{"formula": "AlB3P2Bi2", "sg": "#35", "xc": "DFT (r2SCAN)", "density of electronic states g(E) within roughly 0.2 eV on either side of the Fermi level [states/eV per atom]": 0.297}
{"formula": "CdLiCsSe2", "sg": "#119", "xc": "DSH", "calculated smallest direct gap [eV]": 3.267}
{"formula": "Ba4CaTe5", "sg": "I4/mmm", "xc": "PBE0", "calculated electronic band gap [eV]": 2.90}
{"formula": "SnCaSr2TeSe3", "sg": "#6", "xc": "hybrid DFT (HSE06)", "calculated electronic band gap [eV]": 2.35}
{"formula": "ordered Cd0.25Zn0.75S", "sg": "#160", "case": "at 3 GPa", "xc": "DFT-PBEsol", "lowest ω_opt(Γ) (< 0 if imaginary) [cm⁻¹]": 37.32}
{"formula": "Rb2Li2MgZnSe4", "sg": "C222", "xc": "PBEsol+D3(BJ)", "ΔHf [eV atom⁻¹]": -1.26}
{"formula": "YSc5WO12", "sg": "P1", "case": "-1% biaxial strain in the (001) plane", "xc": "DFT (r2SCAN)", "total energy per atom referenced to zero strain [meV atom⁻¹]": 2.223, "average in-plane stress (tensile positive) [GPa]": -3.081}
{"formula": "In2Sc3Y2N7", "sg": "#160", "xc": "DFT-PBEsol", "remark": "without LO-TO splitting", "ω_max(Γ) [cm⁻¹]": 601}
{"formula": "Au", "sg": "Fm-3m", "case": "+0.75% uniaxial strain along [111]", "xc": "DFT (LDA)", "ab-plane ρ × λ [10⁻¹⁶ Ω m²]": 8.480, "ρ0λ along c [10⁻¹⁶ Ω m²]": 8.570}
{"formula": "ordered SnS0.25Se0.75", "sg": "#47", "xc": "DFT (r2SCAN)", "ΔHf [eV atom⁻¹]": -0.40}
{"formula": "Cu5Si", "sg": "#155", "xc": "r2SCAN+SOC", "density of electronic states g(E) within roughly 0.2 eV on either side of the Fermi level [states/eV per atom]": 0.274}
{"formula": "ZrMnCoGe", "sg": "F-43m", "xc": "HISS", "calculated electronic band gap [eV]": 1.51}
{"formula": "InAl3PAs3", "sg": "#8", "xc": "PET-OMat-S (machine-learned potential)", "ΔHf [eV atom⁻¹]": -0.16}
{"formula": "Pd4Ru2Sc3Zr3", "sg": "#139", "case": "-0.8% biaxial strain in the (110) plane", "xc": "DFT (r2SCAN)", "lowest ω_opt(Γ) (< 0 if imaginary) [cm⁻¹]": 69.37}
{"formula": "Ni2IrRuSi8", "sg": "#123", "xc": "mBEEF", "ΔHf [eV atom⁻¹]": -0.35}
{"formula": "ZrAs2O6F2", "sg": "#164", "case": "at 2 GPa", "xc": "rVV10", "remark": "doubtful: it relaxed to a cell whose proportions differ from the given one's by over 8%", "average volume per atom [Å3/atom]": 13.3}